crystal; system; functional; remark; result
amorphous Si₃N₄ surface with 4.3 NH₂ nm⁻² and 4.3 NH nm⁻²; "reaction [C2H2N3]* + MoO2Cl2 → Cl* + [C2H2N3]MoO2Cl at a full inhibitor layer of 1,2,4-triazole (bound by triazole + NH2* → C2H2N3* + NH3; 3.4 per nm²), less one molecule per cell,, surface cell area 1.16 nm²"; r2SCAN+rVV10; "one patch of a glass that a learned potential made; the slab has a lower form"; "net Bader charge of the reacting Si atom at the TS 3.04 e; net Bader charge of the reacting N atom at the TS -0.94 e; net Bader charge of the reacting Mo atom at the TS 2.51 e; net Bader charge of the reacting Cl atom at the TS -0.69 e"
Br-covered Ag(100) at a coverage of 9.0 Br atoms/nm², starting from the clean surface; reaction HBr(g) → Br(surface) + 1/2 H2(g), 1.33 nm² supercell; RPBE//r2SCAN+rVV10; "r2SCAN+rVV10 missed its lab check; a rebuilt layer, which a real surface needn't reach"; average ΔE of reaction over the coverage range from zero to the present coverage -0.44 eV
diffusion of subsurface H toward the Si-terminated IrSi(011) surface; axes b < a < c, 1.3 H atoms/nm², from its most stable site 2.15 to 4.3 Å deep to that up to 2.15 Å deep; RPBE on rescaled rev-vdW-DF2 geometries; "not checked against measurements; a whole plane shifted sideways, so it may depend on the slab's size"; overall energy barrier without zero-point correction 0.33 eV
Cu2O(100) with 5.6 bridging OH per nm² (a model of copper's native oxide); "reaction [C2H3O2]* + Ru(tmm)(CO)3 → [C2H3O2]Ru(tmm)(CO)2* + CO (Ru(tmm)(CO)3 = tricarbonyl(trimethylenemethane)ruthenium) at a full inhibitor layer of acetic acid (bound by AcOH + OH* → C2H3O2* + H2O; 5.6 per nm²), less one molecule per cell,, 1.43 nm² cell"; r2SCAN+rVV10; "not checked against measurements; an unconfirmed saddle"; "TS energy relative to separated reactants 1.34 eV; energy barrier with respect to the adsorbed state 2.05 eV"